formula, symmetry, case, method, remark, net spin on the atom (in its Voronoi cell) [electrons]
HfSiO4, I41/amd, "Co on Hf's site, charge +1, spin 3, about C1 symmetry, nucleus: Si with 4 O at 1.59 to 1.67 Å, 3.34 Å from the atom with the most spin", DD-PBE0 on HSE06 geometries, "a lower, rearranged state exists; the ground state is unsure", -0.011
beta-silicon nitride, -, "Ti_Si-B_Si associate, charge 0, spin 1/2, about Cs symmetry, nucleus: Si with 4 N at 1.70 to 1.78 Å, 1.78 Å from the atom with the most spin", PBEsol on HSE06 geometries, -, 0.005